{"compound": "KAuCl2", "space_group": "C2/m", "system": "(010) surface, 14.8 Å film", "method": "r²SCAN", "E_vac − E_CBM [eV]": 2.30}
{"compound": "Ti4AuIn3(110) slab", "space_group": "P4/mmm, no. 123", "system": "slab thickness = 4.2 Å", "method": "r²SCAN", "surface energy per unit area [J/m²]": 1.41}
{"compound": "HfRh6Ge3P", "space_group": "P-6m2", "system": "Sn substituting for Ge, 1 in 9", "method": "HISS", "electronic density of states near the Fermi level (within about 0.4 eV) [states/eV per atom]": 0.297}
{"compound": "CsBr2", "space_group": "C2/m, no. 12", "method": "HSE06", "average nearest-neighbor distance for bromine atoms [Å]": 2.693}